When LuAgPb (space group F-43m) (wavelength: 633, thickness: 10) is calculated with r²SCAN, the CIELAB chroma is 2, the integrated solar absorptance A_sol of an optically flat surface is 49 %, the light transmittance τv of a layer of thickness 10 nm under daylight illumination is 19 %, the hyperbolic bandwidth is 0.00 eV and the polarization contrast in reflectance at 633 nm is 0 points.

We ran PBE on C14 CaMg2 (wavelength: 250, thickness: 10) and found that its CIELAB chroma is 5, its integrated solar absorptance A_sol of an optically flat surface is 20 %, its visible light transmittance of a 10 nm thick film is 45 % and its hyperbolic bandwidth is 0.00 eV.

We ran PBE on Mg2Cu3Zn (space group R-3m) (wavelength: 633, thickness: 10) and found that its CIELAB chroma is 11, its integrated solar absorptance A_sol of an optically flat surface is 23 %, its light transmittance τv of a layer of thickness 10 nm under daylight illumination is 36 %, its hyperbolic bandwidth is 0.00 eV, its polarization contrast in reflectance at 633 nm is 9 points and its average C_abs/V of a small sphere in water (λ = 400–700 nm) is 20.0 μm² per μm³.

When Li2PtP (space group R3m) (wavelength: 633, thickness: 10) is calculated with r²SCAN, the CIELAB chroma is 14, the integrated solar absorptance A_sol of an optically flat surface is 47 %, the light transmittance τv of a layer of thickness 10 nm under daylight illumination is 59 %, the hyperbolic bandwidth is 0.81 eV and the polarization contrast in reflectance at 633 nm is 50 points.

When Li5Al6H4 (space group P-3m1) (wavelength: 633, thickness: 10) is calculated with r²SCAN+rVV10, the CIELAB chroma is 1, the integrated solar absorptance A_sol of an optically flat surface is 16 %, the light transmittance τv of a layer of thickness 10 nm under daylight illumination is 12 %, the hyperbolic bandwidth is 0.55 eV and the polarization contrast in reflectance at 633 nm is 16 points.

When BaTl3Ge (space group I4mm) (wavelength: 532, thickness: 10) is calculated with PBEsol, the CIELAB chroma is 6, the integrated solar absorptance A_sol of an optically flat surface is 35 %, the light transmittance τv of a layer of thickness 10 nm under daylight illumination is 19 %, the hyperbolic bandwidth is 0.00 eV and the polarization contrast in reflectance at 532 nm is 3 points.

When Pt2InAl (space group I4/mcm) (wavelength: 633, thickness: 10) is calculated with PBE, the CIELAB chroma is 3, the integrated solar absorptance A_sol of an optically flat surface is 32 %, the visible light transmittance of a 10 nm thick film is 27 % and the hyperbolic bandwidth is 0.00 eV.

We ran PBEsol on Th2O2Te3 (space group P4mm) (wavelength: 633, thickness: 10) and found that its CIELAB chroma is 1, its integrated solar absorptance A_sol of an optically flat surface is 52 %, its light transmittance τv of a layer of thickness 10 nm under daylight illumination is 55 %, its hyperbolic bandwidth is 1.33 eV and its polarization contrast in reflectance at 633 nm is 8 points.